First-principles data

Task: estimate the r2SCAN on r2SCAN+rVV10 geometries result for a surface Ir atom (bonded to 9 Ir, and to O of the adsorbate; 0.1 Å above the adsorbate-free surface's top heavy atom) beside intact adsorbed acetone on Ir(111) (clean surface) (coverage 0.98 per nm²).
Answer: net Bader charge of the iridium atom in the ground state 0.15 e and atoms-in-molecules (AIM) charge on Ir with the core vacancy present and its charge counted -0.01 e